DFT results

Calculations on CaLaRh2In4 (Amm2) with DFT-r2SCAN yield a mean ε2 over 800–2500 nm (interband only, no Drude term) of 31.

With DFT-r2SCAN, we obtain for Sc5SnSe4 (I4/m, #87) a mean ε2 over 800–2500 nm (interband only, no Drude term) of 6.4.

Calculations on Ti5Ir6Zn (Immm, #71) with DFT-r2SCAN yield a mean ε2 over 800–2500 nm (interband only, no Drude term) of 24.

Calculations on Nb2NiIr5 (Amm2, #38) with DFT-r2SCAN yield a mean ε2 over 800–2500 nm (interband only, no Drude term) of 40.

Calculations on Rh4AgZnGa2 (P4/mmm, #123) with DFT-r2SCAN yield a mean ε2 over 800–2500 nm (interband only, no Drude term) of 21.

With DFT-r2SCAN, we obtain for Hf3Cu4 (I4/mmm) a mean ε2 over 800–2500 nm (interband only, no Drude term) of 23.

With DFT-r2SCAN, we obtain for NbCuZn (I4mm, #107) a mean ε2 over 800–2500 nm (interband only, no Drude term) of 37.

Calculations on Y2Ni3CuP4 (P-4m2) with DFT-r2SCAN yield a mean ε2 over 800–2500 nm (interband only, no Drude term) of 31.